With DFT (r2SCAN), we obtain for TaLi₂O₃ (space group Immm, no. 71) a volume of 9.1 Å^3/atom.
With hybrid DFT (HSE06), we obtain for VAl₃O₆ (space group R3, no. 146) a formation energy from the elements of -3.03 eV per atom.
With r²SCAN+rVV10, we obtain for HfTe₄ (space group P2₁/m, no. 11) a formation energy from the elements of -0.57 eV per atom.
With DFT (PBEsol), we obtain for CuNiLaSrGe₂N₂ (space group Pmm2, no. 25) a rigidity modulus of 50 GPa and a tensile modulus of 131 GPa.